formula  symmetry  system  functional  remark  result
an intermediate of the gas-phase reaction Ru(C2H5)Cp(CO)2 + C6H5OH → Ru(OC6H5)Cp(CO)2 + C2H6  -  singlet, in which the incoming O or N is bound to a CO's carbon; second reactant: a molecular model of a phenolic hydroxyl; surface modeled: an oxidised carbon mask, or a resist  ωB97X-D3(BJ)  -  molar entropy at 298 K and 1 bar referenced to the isolated reactants -177.8 J/(mol K); internuclear distance R(Ru–H) of the additional bond between the two reactant fragments 1.89 Å; MBO of the extra Ru–H bond between the two reactants 0.17; internuclear distance R(C–O) of the additional bond between the two reactant fragments 1.41 Å; MBO of the extra C–O bond between the two reactants 0.82; sum of Hirshfeld atomic charges Σq over the fragment from reactant 1 0.06 e
InP (F-43m) with Ca on 3.12% of the In sites (6.1×10²⁰ cm⁻³)  -  periodic array of neutral dopants, at the undoped r2SCAN+rVV10 lattice, no spin-orbit coupling  TASK on r2SCAN geometries  not checked against measurements  band velocity at the Fermi surface normalized to the undoped band's (corrected for the dopant array's band folding) 0.82; Bloch character of the unfolded band at the Fermi energy 86 %; proportion of the band's wavefunction weight on Ca sites at E = EF 2.2 %; Fermi-surface band character from the original atom on the dopant site, before substitution 0.8 %
gaseous In(SiCl3)Cl2  -  name: dichloro(trichlorosilyl)indium  G0W0@ωB97X-D3(BJ)//ωB97X-D3(BJ)  not checked against measurements  binding energy of the occupied level numbered 14 from the HOMO, degenerate sets counted once 26.2 eV; binding energy of the occupied level numbered 15 from the HOMO, degenerate sets counted once 27.0 eV
an As vacancy near the interface of Al2O3 on In0.5Ga0.5As(110)  -  3.1 Å into the In0.5Ga0.5As from interface 1, the upper (110) face of In0.5Ga0.5As against Al2O3, at a site bonded to 2 Ga + 2 In, Fermi level at the VBM of In0.5Ga0.5As, against grey As  DFT-r2SCAN  one site in one model; not checked against measurements  defect formation energy in charge state +3 2.42 eV; defect formation energy in charge state +2 2.16 eV
amorphous gallium zinc oxide with an atomic Ga:Zn ratio of 5:1  -  O atom (of a hydroxyl; neighbours Ga at 1.89 Å (which has 4 O), Ga at 1.89 Å (4 O); H at 0.973 Å; 0.97 Å from the defect) at interstitial H (charge +1; as a hydroxyl; nearest metals Ga at 2.4 Å, Ga at 2.4 Å, Ga at 2.8 Å, Ga at 3.0 Å and Ga at 3.1 Å), broadening = 1 eV, energy calibrated to expt. ZnO peak  r2SCAN with half a core hole  such values missed their lab check; a learned potential made the glass  O K-edge XANES onset energy at σ = 0.25 Mb 535.28 eV; O K-edge XAS centroid (528–548 eV) 540.51 eV; photon energy at the only peak of the oxygen K-edge X-ray absorption spectrum 539.3 eV
β-Si3N4(0001) (NH2: 6.0 nm⁻², NH: 6.0 nm⁻²)  -  band of the symmetric N-H stretch of weakly hydrogen-bonded NH2 bonded to Hf and Si (the lower in wavenumber of 2 such; one mode per cell) at the reacting site after the step N-HfCl2(NH2)* + NH3 → N-HfCl(NH2)2* + HCl (earlier: HfCl4 binds at N-H and loses Cl as HCl, then NH3 replaces the grafted group's Cl with NH2, releasing HCl), A_cell = 1.5 nm²  DFT-PBEsol  not checked against measurements; the product may have lower forms  IR intensity per cell with the field normal to the surface 32 km/mol
AlI3* → AlI2* + I* on Cl-precovered, Al-terminated Al3Ta(110) (8.6 Cl/nm²)  -  lateral cell area: 1.4 nm²  rev-vdW-DF2  this method missed its lab check on clean surfaces' barriers; the surface itself rearranges; the layer rearranges into a lower form than its reference; the layer has a lower arrangement that the search missed; counts from the reactant's rearranged layer; may include a further rebuilding of the surface  activation energy (Ea) relative to the adsorbed reactant state 1.29 eV
AlN(0001), with three F for every four top Al atoms  -  surface F atom (bonded to Al; 0.1 Å below the adsorbate-free surface's top heavy atom; one of 7 alike) beside intact adsorbed SiH2Cl2, coverage 1.00 per nm²  r2SCAN+rVV10  the slab has an unscreened polarization field; at best metastable, as a reacted form is lower; a bond of the surface opens  bond length d(F-Al) 1.65 Å
rutile SnO2  P42/mnm  Ca on Sn's site, charge +1, spin 3/2, about Cs symmetry, nucleus: Sn with 6 O at 2.00 to 2.13 Å, 2.13 Å from the atom with the most spin  PBEsol on HSE06 geometries  the ground state is unsure; not a gapped ground state in this method; the isotropic part lacks core polarization  a_iso(¹¹⁹Sn) 58.9 MHz; anisotropic part (A∥ − a)/2 of the ¹¹⁹Sn hyperfine interaction 1.10 MHz
SiI3CH3_ad → SiI2CH3_ad + I_ad on the (010) facet of ScSi terminated by both Sc and Si (axis lengths c < a < b)  -  -  optB88-vdW//rev-vdW-DF2  the same calculation in rev-vdW-DF2 missed its lab check; it probably has a faster way to split; an earlier saddle may be higher; a reactant or product has no intact minimum  TS energy vs. gas-phase reactant -3.07 eV
4H-silicon carbide  -  complex of a vanadium-on-silicon substitution and hydrogen in an interstitial position, 4H polytype, charge +1, spin 1/2, on the quasi-cubic site of Si, about C1 symmetry, nucleus: Si with 4 C at 1.85 to 1.95 Å and 1 V at 2.58 Å, 2.58 Å from the atom with the most spin  r2SCAN on HSE06 geometries  -  Voronoi atomic spin population ρ 0.010 electrons
MgSe4Zn3  P-43m  point defect Fe_Mg, chemically ordered alloy  DFT-r2SCAN  -  Bader charge of the Fe atom in charge state +1 1.14 e; Bader charge of the Fe atom in charge state 0 0.98 e; Bader charge of the Fe atom in charge state -1 0.63 e